CuV6O15 (P1), share: 15 by HSE06 with 15% exact exchange => band gap by HSE06 with 15% exact exchange 0.00 eV